Task: estimate the DFT-r2SCAN result for CoPt5Zn4 in No. 123.
Answer: minimum Co–Pt interatomic distance 2.64 Å and minimum Pt–Zn interatomic distance 2.66 Å